{"compound": "baddeleyite-type hafnia", "system": "Cu dopant on a Hf site, charge -2, spin 1/2, about C1 symmetry, nucleus: O with 1 Cu at 1.91 Å and 2 Hf at 1.99 to 2.09 Å, 1.91 Å from the atom with the most spin", "method": "PBEsol on HSE06 geometries", "a_iso(¹⁷O) [MHz]": -41.6, "¹⁷O anisotropic hfi parameter (A∥ − a)/2 [MHz]": -13.6, "eQV_zz/h at the ¹⁷O nucleus [MHz]": -2.96, "spin-up minus spin-down electron count in the atom's Voronoi cell [electrons]": 0.083}
{"compound": "alpha-quartz silicon dioxide", "system": "C dopant on an O site adjacent to interstitial Cu, charge 0, spin 1/2, about C1 symmetry, nucleus: O with 2 Si at 1.61 Å, 3.36 Å from the atom with the most spin", "method": "DD-PBE0 on HSE06 geometries", "a_iso(¹⁷O) [MHz]": -4.30, "¹⁷O anisotropic hfi parameter (A∥ − a)/2 [MHz]": -0.95, "eQV_zz/h at the ¹⁷O nucleus [MHz]": -5.64, "spin-up minus spin-down electron count in the atom's Voronoi cell [electrons]": 0.010}
{"compound": "alpha-aluminum oxide", "space_group": "R-3c, #167", "system": "Si dopant on an Al site, charge 0, spin 1/2, about C3 symmetry, nucleus: O with 3 Al at 1.80 to 1.92 Å, 2.32 Å from the atom with the most spin, mean of 3 alike", "method": "PBEsol on HSE06 geometries", "remark": "this charge is never the stable one", "a_iso(¹⁷O) [MHz]": -96.7, "¹⁷O anisotropic hfi parameter (A∥ − a)/2 [MHz]": -11.2, "eQV_zz/h at the ¹⁷O nucleus [MHz]": 2.14, "spin-up minus spin-down electron count in the atom's Voronoi cell [electrons]": 0.086}